ordered Sn0.875Ge0.125 in P-43m, #215 | PET-OMat-S (machine-learned potential) | empirical-model Hv: 3.133 GPa | aggregate compressional wave velocity V_P: 3.440 km/s | polycrystalline transverse sound velocity: 1.971 km/s | Debye temperature from elastic constants: 199.1 K
zinc-blende GaSb in F-43m | PBE+D3(BJ) | empirical-model Hv: 4.676 GPa | aggregate compressional wave velocity V_P: 4.088 km/s | polycrystalline transverse sound velocity: 2.386 km/s | Debye temperature from elastic constants: 255.8 K [observed: microindentation hardness 4.48 GPa, longitudinal speed of sound 4.3 km/s, transverse speed of sound 2.52 km/s, Debye temperature 265 K]